Simulation summary

[HSE06] Y3AlO6 [Cmc21]: lattice constant a = 8.805 Å, lattice constant b = 11.04 Å, lattice constant c = 5.341 Å
[r2SCAN] FePt2Ni9 [P4/mmm], gallium-on-platinum substitution (GaPt), substitution level 1/8: lattice constant a = 3.588 Å, lattice constant c = 10.71 Å, mean distance from the doped site to its 12 nearest neighbours = 2.534 Å, change in volume per atom = -0.491 %
[r2SCAN] In2Ga6Se7S, Te substituting for Se (site 1 of 7) in a sheet, 1 in 14: lattice constant a = 3.831 Å, lattice constant b = 13.30 Å, height between the outermost atoms = 5.321 Å, mean distance from the doped site to its 3 nearest neighbours = 2.641 Å, change in area per atom = 1.018 %
[r2SCAN] MgIn2Ga2 [P4/mbm], Hg substituting for In, 1 in 12: lattice constant a = 7.324 Å, lattice constant c = 4.088 Å, mean distance from the doped site to its 6 nearest neighbours = 2.985 Å, change in volume per atom = -0.646 %
[PBEsol] Hf4N3 [R3m], hydrogen-on-nitrogen substitution (HN) (site 2 of 3), 8.33% H doping: lattice constant a = 3.166 Å, lattice constant c = 31.23 Å, mean distance from the doped site to its 6 nearest neighbours = 2.279 Å, change in volume per atom = -0.074 %
[HSE06] rhodium tribromide, tellurium-on-bromine substitution (TeBr) in a sheet, substitution level 1/24: lattice constant a = 6.370 Å, height between the outermost atoms = 2.924 Å, mean distance from the doped site to its 2 nearest neighbours = 2.540 Å, change in area per atom = 0.610 %
[r2SCAN] stannite CZGS [I-42m], cobalt-on-copper substitution (CoCu), substitution level 1/10: lattice constant a = 5.272 Å, lattice constant c = 10.66 Å, change in volume per atom = 0.011 %
[r2SCAN] Cd2Hg3Zn3Te8 [P-4]: lattice constant a = 6.433 Å, lattice constant c = 12.64 Å
[r2SCAN] molybdenum monoarsenide [P3m1], phosphorus-on-arsenic substitution (PAs), substitution level 1/18: lattice constant a = 3.343 Å, lattice constant c = 3.317 Å, mean distance from the doped site to its 6 nearest neighbours = 2.490 Å, change in volume per atom = -0.591 %
[r2SCAN] SrSb2Se4 [Fdd2], tellurium-on-selenium substitution (TeSe) (4-fold site), substitution level 1/16: lattice constant a = 13.06 Å, lattice constant b = 13.79 Å, lattice constant c = 9.264 Å, mean distance from the doped site to its 2 nearest neighbours = 2.930 Å, change in volume per atom = 1.780 %
[r2SCAN] bismuth sodium titanate [P4mm], silicon-on-bismuth substitution (SiBi), substitution level 1/4: lattice constant a = 5.305 Å, lattice constant c = 4.683 Å, mean distance from the doped site to its 4 nearest neighbours = 1.658 Å, change in volume per atom = 4.293 %
[r2SCAN] Ag2Cu [P4/mmm]: lattice constant a = 2.841 Å, lattice constant c = 11.41 Å
[r2SCAN] In4Ga3N7 [Cm], As substituting for N (site 6 of 7), 1 in 21: lattice constant a = 5.907 Å, lattice constant b = 3.411 Å, lattice constant c = 19.84 Å, mean distance from the doped site to its 4 nearest neighbours = 2.472 Å, change in volume per atom = 3.216 %
[HSE06] Na2HgSnSe4 [I-4]: lattice constant a = 6.670 Å, lattice constant c = 11.21 Å, density = 4.535 g/cm³, mean distance to the nearest neighbour = 2.643 Å, shortest distance between two atoms = 2.534 Å
[r2SCAN] ScInO3 [R3], fluorine-on-oxygen substitution (FO) (site 2 of 2), substitution level 1/24: lattice constant a = 5.477 Å, lattice constant c = 14.98 Å, mean distance from the doped site to its 4 nearest neighbours = 2.291 Å, change in volume per atom = 0.707 %
[r2SCAN] La3SnO [R-3m]: lattice constant a = 7.157 Å, lattice constant c = 8.763 Å
[r2SCAN] delafossite copper indium oxide, molybdenum-on-copper substitution (MoCu), substitution level 1/7: lattice constant a = 3.302 Å, lattice constant c = 17.69 Å, mean distance from the doped site to its 2 nearest neighbours = 2.086 Å, change in volume per atom = 1.215 %
[r2SCAN] Sc2Nb3Ge3 [Amm2]: lattice constant a = 5.412 Å, lattice constant b = 13.65 Å, lattice constant c = 7.784 Å
[r2SCAN] Nb6FeSn2 [P31m], Pb substituting for Sn, 1 in 6: lattice constant a = 7.458 Å, lattice constant c = 3.415 Å, mean distance from the doped site to its 9 nearest neighbours = 2.905 Å, change in volume per atom = 0.472 %
[HSE06] Ba4As2ClI [P2/m], S substituting for Cl, 1 in 4: lattice constant a = 8.371 Å, lattice constant b = 4.726 Å, lattice constant c = 8.436 Å, mean distance from the doped site to its 6 nearest neighbours = 3.362 Å, change in volume per atom = -1.129 %
[r2SCAN] Cd2ZnS2Se [P1], aluminum-on-cadmium substitution (AlCd) (site 4 of 4), substitution level 1/8: lattice constant a = 4.089 Å, lattice constant b = 7.114 Å, lattice constant c = 10.81 Å, mean distance from the doped site to its 4 nearest neighbours = 2.380 Å, change in volume per atom = -0.363 %
[r2SCAN] Y2IrSi [C2], platinum-on-iridium substitution (PtIr), substitution level 1/7: lattice constant a = 4.165 Å, lattice constant b = 10.58 Å, lattice constant c = 3.999 Å, mean distance from the doped site to its 2 nearest neighbours = 2.535 Å, change in volume per atom = 0.190 %
[r2SCAN] Pb5S2Se2Te [Cm]: lattice constant a = 7.553 Å, lattice constant b = 4.359 Å, lattice constant c = 17.97 Å
[r2SCAN] Y3NiIn2Ga3 [P31m]: lattice constant a = 7.139 Å, lattice constant c = 4.315 Å